DFT results

DFT-HSE06 predicts that TiMoSe2S2 (P3m1) has a calculated energy band gap of 0.0 eV.